Calculated properties

CHGNet 0.3.0 (machine-learned potential) predicts that Sr2ZrTiO6 (space group I4/m) (+5.4% shear strain between [100] and [001]) has a strain energy per atom of 7.250 meV/atom and a stress in shear of 3.302 GPa.
r2SCAN meta-GGA gives marcasite-type OsP2 (space group Pnnm) (+1% uniaxial strain along [100]) (remark: doubtful) a ⟨ε∞⟩ of 16.17 and a direction-averaged n(0) of 4.021.